Relaxed structures from a DFT study of these cases:
- cleavage on the (100) plane of HfO2 (Pca21); polar orthorhombic structure, axes b < c < a
- the (100) surface of HfO2 (Pca21); polar orthorhombic structure, axes b < c < a, cut between atomic planes 0.17 Å apart, with O outermost on both sides

They can include metastable forms, forms that only their symmetry keeps from distorting, and reference structures, such as a clean host or a free molecule. Many lattices were held, and may come from another functional. Learned potentials proposed many of the starting structures, and made any amorphous part.

A slab (12 Hf and 24 O atoms), relaxed in r2SCAN with the first 10 atoms held:
36
Lattice="5.0256 0 0 0 5.052 0 0 0 29.4" pbc="T T F"
O 4.669 4.498 12.716
Hf 3.682 1.27 13.239
Hf 1.344 3.796 13.583
O 0.356 1.972 14.106
O 2.711 0.007 14.634
O 2.711 2.533 14.806
O 0.356 4.498 15.335
Hf 1.344 1.27 15.857
Hf 3.682 3.796 16.202
O 4.669 1.972 16.724
O 2.528 2.608 7.093
O 4.977 4.947 7.301
Hf 3.708 1.324 8.028
Hf 1.281 3.769 8.212
O 0.215 2.203 8.9
O 2.591 0.055 9.131
O 2.631 2.555 9.677
O 0.25 4.634 10.033
Hf 1.316 1.276 10.606
Hf 3.703 3.769 10.943
O 4.696 2.021 11.512
O 2.336 0.009 11.922
O 2.322 2.526 12.238
O 2.322 0 17.203
O 2.336 2.535 17.518
O 4.696 4.547 17.929
Hf 3.703 1.243 18.497
Hf 1.316 3.802 18.835
O 0.25 2.108 19.408
O 2.631 0.029 19.764
O 2.591 2.581 20.309
O 0.215 4.729 20.541
Hf 1.281 1.243 21.229
Hf 3.708 3.85 21.413
O 4.977 2.421 22.139
O 2.528 0.082 22.347

A slab (12 Hf and 24 O atoms), relaxed in r2SCAN with the first 10 atoms held:
36
Lattice="5.0256 0 0 0 5.052 0 0 0 28" pbc="T T F"
O 0.356 4.498 12.016
Hf 1.344 1.27 12.538
Hf 3.682 3.796 12.883
O 4.669 1.972 13.405
O 2.315 0.007 13.934
O 2.315 2.533 14.106
O 4.669 4.498 14.634
Hf 3.682 1.27 15.157
Hf 1.344 3.796 15.501
O 0.356 1.972 16.023
O 2.496 2.594 6.396
O 0.043 4.939 6.601
Hf 1.311 1.313 7.331
Hf 3.738 3.762 7.513
O 4.807 2.197 8.198
O 2.426 0.045 8.439
O 2.394 2.551 8.979
O 4.774 4.633 9.33
Hf 3.709 1.276 9.908
Hf 1.323 3.772 10.24
O 0.33 2.02 10.808
O 2.688 0.011 11.224
O 2.703 2.527 11.538
O 2.706 5.05 16.5
O 2.69 2.533 16.813
O 0.333 4.543 17.231
Hf 1.328 1.24 17.798
Hf 3.714 3.793 18.13
O 4.778 2.097 18.709
O 2.398 0.015 19.059
O 2.431 2.56 19.6
O 4.812 4.71 19.842
Hf 3.743 1.223 20.526
Hf 1.317 3.825 20.708
O 0.052 2.396 21.438
O 2.504 0.051 21.643

A slab (24 Hf and 48 O atoms), relaxed in r2SCAN with the first 20 atoms held:
72
Lattice="5.0256 -5.052 0 5.0256 5.052 0 0 0 28" pbc="T T F"
O 5.382 -0.554 12.016
O 5.382 4.498 12.016
Hf 1.344 1.27 12.538
Hf 6.369 1.27 12.538
Hf 3.682 -1.256 12.883
Hf 8.707 -1.256 12.883
O 4.669 -3.08 13.405
O 4.669 1.972 13.405
O 2.315 0.007 13.934
O 7.34 0.007 13.934
O 7.34 -2.519 14.106
O 7.34 2.533 14.106
O 4.669 -0.554 14.634
O 4.669 4.498 14.634
Hf 3.682 1.27 15.157
Hf 8.707 1.27 15.157
Hf 1.344 -1.256 15.501
Hf 6.369 -1.256 15.501
O 5.382 -3.08 16.023
O 5.382 1.972 16.023
O 2.499 -2.474 6.396
O 7.524 -2.474 6.396
O 5.068 -0.123 6.599
O 5.068 4.929 6.599
Hf 1.311 1.3 7.332
Hf 6.336 1.3 7.332
Hf 3.737 -1.3 7.511
Hf 3.737 3.752 7.511
O 4.811 -2.86 8.198
O 4.811 2.192 8.198
O 2.424 0.032 8.44
O 7.45 0.032 8.44
O 7.422 -2.511 8.98
O 7.422 2.541 8.98
O 4.778 -0.421 9.328
O 4.778 4.631 9.328
Hf 3.713 1.271 9.91
Hf 8.739 1.271 9.91
Hf 1.327 -1.283 10.238
Hf 6.352 -1.283 10.238
O 5.356 -3.031 10.809
O 5.356 2.021 10.809
O 2.689 0.009 11.224
O 7.714 0.009 11.224
O 2.704 -2.526 11.539
O 2.704 2.526 11.539
O 2.704 0 16.501
O 7.729 0 16.501
O 2.689 -2.517 16.815
O 2.689 2.535 16.815
O 5.356 -0.505 17.231
O 5.356 4.547 17.231
Hf 1.327 1.243 17.801
Hf 6.352 1.243 17.801
Hf 3.713 -1.255 18.129
Hf 8.739 -1.255 18.129
O 4.778 -2.947 18.712
O 4.778 2.105 18.712
O 2.396 0.015 19.06
O 7.422 0.015 19.06
O 7.45 -2.494 19.599
O 7.45 2.558 19.599
O 4.811 -0.334 19.841
O 4.811 4.718 19.841
Hf 3.737 1.226 20.528
Hf 8.763 1.226 20.528
Hf 1.311 -1.226 20.708
Hf 6.336 -1.226 20.708
O 5.068 -2.649 21.44
O 5.068 2.403 21.44
O 2.499 0.052 21.643
O 7.524 0.052 21.643

A slab (24 Hf and 48 O atoms), relaxed in r2SCAN with the first 20 atoms held:
72
Lattice="5.0256 -5.052 0 5.0256 5.052 0 0 0 28" pbc="T T F"
O 5.382 -0.554 12.016
O 5.382 4.498 12.016
Hf 1.344 1.27 12.538
Hf 6.369 1.27 12.538
Hf 3.682 -1.256 12.883
Hf 8.707 -1.256 12.883
O 4.669 -3.08 13.405
O 4.669 1.972 13.405
O 2.315 0.007 13.934
O 7.34 0.007 13.934
O 7.34 -2.519 14.106
O 7.34 2.533 14.106
O 4.669 -0.554 14.634
O 4.669 4.498 14.634
Hf 3.682 1.27 15.157
Hf 8.707 1.27 15.157
Hf 1.344 -1.256 15.501
Hf 6.369 -1.256 15.501
O 5.382 -3.08 16.023
O 5.382 1.972 16.023
O 7.489 -2.344 6.427
O 7.114 2.02 6.435
O 4.618 -0.5 6.475
O 0.221 -0.167 6.584
Hf 3.259 -1.716 7.356
Hf 5.902 0.702 7.383
Hf 1.359 1.349 7.373
Hf 3.851 3.784 7.477
O 4.684 -2.943 8.11
O 4.711 2.088 8.131
O 2.417 -0.074 8.432
O 7.473 -0.086 8.459
O 7.334 -2.63 9.005
O 7.41 2.502 9.056
O 4.994 -0.264 9.223
O 4.779 4.571 9.311
Hf 3.725 1.237 9.891
Hf 8.741 1.229 9.901
Hf 6.396 -1.292 10.25
Hf 1.341 -1.289 10.261
O 5.333 -3.028 10.795
O 5.331 2.04 10.819
O 2.719 -0.008 11.225
O 7.732 -0.003 11.244
O 2.698 2.521 11.543
O 2.695 -2.535 11.56
O 2.698 -0.005 16.496
O 7.722 -0.009 16.479
O 2.72 -2.534 16.815
O 2.707 2.523 16.795
O 5.331 -0.486 17.22
O 5.333 4.55 17.245
Hf 1.37 1.234 17.79
Hf 6.367 1.237 17.778
Hf 3.725 -1.289 18.148
Hf 8.741 -1.297 18.138
O 4.78 2.047 18.728
O 4.995 -2.789 18.816
O 2.31 -0.103 19.034
O 7.411 -0.023 18.983
O 2.449 2.442 19.58
O 7.443 2.453 19.608
O 4.712 -0.436 19.908
O 4.685 4.636 19.928
Hf 3.852 1.259 20.561
Hf 5.904 -1.822 20.656
Hf 1.36 -1.176 20.666
Hf 8.287 0.812 20.683
O 5.247 2.361 21.455
O 4.619 -3.024 21.564
O 7.116 -0.504 21.604
O 2.464 0.183 21.612

A slab (24 Hf and 48 O atoms), relaxed in r2SCAN with the first 18 atoms held:
72
Lattice="5.0256 -5.052 0 5.0256 5.052 0 0 0 28.9" pbc="T T F"
O 4.669 -0.554 12.716
O 4.669 4.498 12.716
Hf 3.682 1.27 13.239
Hf 8.707 1.27 13.239
Hf 1.344 -1.256 13.583
Hf 6.369 -1.256 13.583
O 5.382 -3.08 14.106
O 5.382 1.972 14.106
O 2.711 0.007 14.634
O 7.736 0.007 14.634
O 2.711 -2.519 14.806
O 2.711 2.533 14.806
O 5.382 -0.554 15.335
O 5.382 4.498 15.335
Hf 1.344 1.27 15.857
Hf 6.369 1.27 15.857
Hf 3.682 -1.256 16.202
Hf 8.707 -1.256 16.202
O 7.588 -2.345 7.128
O 7.963 2.008 7.134
O 5.438 4.544 7.173
O 4.799 -0.174 7.283
Hf 1.77 -1.725 8.054
Hf 9.176 0.691 8.081
Hf 3.664 1.345 8.073
Hf 6.196 -1.272 8.176
O 5.34 -2.97 8.826
O 5.368 2.102 8.806
O 2.609 -0.079 9.133
O 7.603 -0.092 9.159
O 2.716 2.417 9.706
O 2.639 -2.553 9.757
O 5.054 4.785 9.922
O 5.271 -0.486 10.01
Hf 1.299 1.233 10.59
Hf 6.334 1.225 10.6
Hf 8.678 -1.294 10.949
Hf 3.681 -1.29 10.96
O 4.72 -3.013 11.519
O 4.718 2.022 11.493
O 2.305 -0.009 11.925
O 7.344 -0.004 11.944
O 7.353 -2.532 12.245
O 7.356 2.516 12.261
O 4.695 2.022 16.743
O 4.705 -3.051 16.776
O 2.342 0.001 17.174
O 7.361 0.006 17.196
O 7.345 -2.524 17.517
O 7.357 2.532 17.498
O 4.731 -0.463 17.917
O 4.726 4.568 17.948
Hf 3.689 1.25 18.487
Hf 8.685 1.243 18.504
Hf 1.31 -1.292 18.836
Hf 6.325 -1.284 18.846
O 5.281 2.052 19.436
O 5.064 -2.779 19.532
O 7.744 -0.106 19.736
O 2.642 -0.02 19.678
O 2.625 2.45 20.307
O 7.616 2.441 20.285
O 5.346 -0.431 20.615
O 5.372 4.641 20.634
Hf 6.208 1.263 21.267
Hf 4.163 -1.825 21.364
Hf 8.7 -1.175 21.369
Hf 1.777 0.811 21.384
O 4.814 2.365 22.162
O 5.455 -3.019 22.273
O 2.947 -0.504 22.305
O 7.6 0.189 22.314
